{"formula": "low-density a-InGaZnO4 model with ρ = 5.53 g·cm⁻³", "case": "O atom (neighbours Ga at 1.85 Å (which has 4 O), Zn at 1.87 Å (3 O), Ga at 2.13 Å (5 O), In at 2.28 Å (6 O)), sample 3, generated by quenching, no defect introduced", "xc": "LAK ΔSCF on r²SCAN geometries", "remark": "not checked against measurements; a learned potential made the glass", "XPS chemical shift ΔE_b of the O 1s level relative to its mean in the defect-free film [eV]": 0.25}